Computed values

With PBE, we obtain for Mo2SSe2Te (#156) (remark: doubtful: it includes the strain energy of another functional's geometry) an E_form of -0.56 eV/atom.
Calculations on ReW2TaS8 (#25) with rVV10 (remark: doubtful: it includes the strain energy of another functional's geometry) yield an E_form of -0.82 eV/atom.
With PBE+U, we obtain for Cu2MnLi2O4 (#63) an E_form of -1.50 eV/atom.
Calculations on Si3As4 (#176) with r²SCAN yield an E_form of 0.19 eV/atom.